DFT results

NaTl2AgI4 (space group P2/m)
functional: r2SCAN + SOC
valence spin splitting: 0.00 meV
valence spin splitting coefficient α: 0.00 eV Å
conduction spin splitting: 0.00 meV
conduction spin splitting coefficient α: 0.00 eV Å

C4H16Mn2N2O14P2 (space group P21/c)
functional: r2SCAN+U+rVV10
elastic constant (C46): -6.9 GPa

Ca3AgAl3Si2 (space group P-62m)
functional: r2SCAN
computed band gap: 0.00 eV

Na6FeS4 (space group P6_3mc)
functional: r2SCAN shifted to the HSE06 gap
refractive index at 589 nm (across c): 1.95
refractive index at 589 nm (along c): 1.93

ScCu9In2 (space group R-3m)
functional: r2SCAN
plasma frequency: 4.96 eV
rms Fermi velocity: 5.40 ×10⁵ m/s
resistivity times mean free path: 11.9 ×10⁻¹⁶ Ω m²
lowest plasma frequency: 4.70 eV
highest plasma frequency: 5.44 eV
resistivity times mean free path along best axis: 9.93 ×10⁻¹⁶ Ω m²

Ti2MnIr (space group P4/mmm)
functional: r2SCAN
elastic constant (C11): 374 GPa
elastic constant (C12): 166 GPa
elastic constant (C13): 134 GPa
elastic constant (C33): 413 GPa
elastic constant (C44): 106 GPa
elastic constant (C66): 150 GPa

CsCuNiCl6 (space group C2)
functional: r2SCAN+U+rVV10
energy above hull: 105 meV/atom
density: 3.06 g/cm³

K2CaThF8 (space group I-4m2)
functional: HSE06
computed band gap: 9.09 eV

Ba6As3O (space group Cmc21)
functional: r2SCAN+rVV10
remark: metallic, and in good metals electrons carry most of the heat
bulk over shear modulus: 2.88
longitudinal sound speed: 2.97 km/s
transverse sound speed: 1.45 km/s
mean sound speed: 1.63 km/s
Debye temperature: 144 K
minimum lattice thermal conductivity: 0.29 W/(m K)

Ba2MnBr6 (space group P2_1/c)
functional: r2SCAN+U+rVV10
electrons per atom (filled shells, Ba 5p): 6.0
band centre from the valence band top (filled shells, Ba 5p): -11.76 eV
electrons per atom (filled shells, Mn 3d): 5.2
band centre from the valence band top (filled shells, Mn 3d): -3.12 eV
electrons per atom (filled shells, Br 4p): 5.7
band centre from the valence band top (filled shells, Br 4p): -1.80 eV

Y6Ir2AuTe3 (space group C2/m)
functional: r2SCAN+rVV10
colour CIELAB (L*): 61
colour CIELAB (a*): -1
colour CIELAB (b*): -8
colour CIELAB (C*): 8

ZrMnPt6 (space group P4/mmm)
functional: r2SCAN
magnetisation: 0.46 T
spin polarisation at Fermi level: 2 %